Computed values

## Mg₂ZrO₄ (space group C2/m)
GGA-PBEsol results
volume: 13 Å³/atom

## Sc₅BN₆ (space group P2/m)
GGA-PBEsol results
formation energy: -1.4 eV/atom

## Sr2MgAlIn2 (space group Cm)
r²SCAN results
lowest optical phonon at the zone centre (negative if imaginary): 64.80 cm⁻¹

## MgLaCuP₂ (space group P3m1)
PET-MAD-S 1.6 (machine-learned potential) results
volume: 21 Å³/atom

## ZnHgSn₂O₆ (space group R3)
DFT-LDA results
theoretical smallest direct gap: 0.338 eV

## Li₄HfS₄ (space group I4̄2m)
PBEsol+SOC results
lowest optical phonon at the zone centre (negative if imaginary): 113.1 cm⁻¹

## Y2In2Se3S3 (space group P1)
BEEF-vdW results
formation energy: -1.3 eV/atom

## La₆LuScO₂ (space group Fm3̄m)
MACE-MPA-0 (machine-learned potential) results
remark: without LO-TO splitting
highest zone-center phonon: 270 cm-1

## AlSe (space group R3̄m)
HSE06+D3(BJ) results
formation energy: -0.8 eV/atom

## GaAl₃As₃Sb (space group P3m1)
MS2 results
electron effective mass: 0.12 m_e

## IrPt₅ (space group C2/m)
r²SCAN results
lowest optical phonon at the zone centre (negative if imaginary): 70.52 cm⁻¹

## BaZnOTe (space group P6₃mc)
r²SCAN results
mean lattice thermal conductivity at 300 K: 4.474 W/(m K)
lattice thermal conductivity across the c axis at 300 K: 5.593 W/(m K)
lattice thermal conductivity along the c axis at 300 K: 2.238 W/(m K)
mean lattice thermal conductivity at 300 K with a single isotope of each element: 4.540 W/(m K)

## TiP₂O₆F₂ (space group P3̄m1), (0001) plane strained biaxially by -1.5%
HSE06+D3 results
remark: doubtful: two programs disagree under rVV10
lattice constant c: 6.149 Å

## La₂TaNbO₈ (space group Cm)
DFT-LDA results
theoretical band gap: 3.0 eV

## CuNiO₂ (space group C2/m)
r²SCAN results
remark: doubtful
lattice constant a: 5.423 Å
lattice constant b: 2.820 Å
lattice constant c: 5.569 Å
density: 6.716 g/cm³
mean distance to the nearest neighbour: 1.985 Å
β of the conventional cell: 116.4 °

## Ba₄Ge₃O₁₀ (space group I4/mmm), +0.75% [110] uniaxial strain
r²SCAN results
remark: without LO-TO splitting
highest zone-center phonon: 606 cm-1